Within r2SCAN, an O atom (bonded to 2 In and 2 Ga; 2.87 Å from the defect) at an O vacancy (charge 0; the missing O was bonded to 3 In and 1 Zn; nearest metals Zn at 1.7 Å, In at 1.8 Å, In at 2.6 Å, In at 3.1 Å and In at 3.3 Å) in amorphous phase of InGaZnO₄ (3 K/ps quench) (remark: such values missed their lab check; a learned potential made the glass; the sign means little, as η is near 1) is found to have a quadrupole coupling C_Q of ¹⁷O of -1.48 MHz and a field-gradient asymmetry η of 0.90.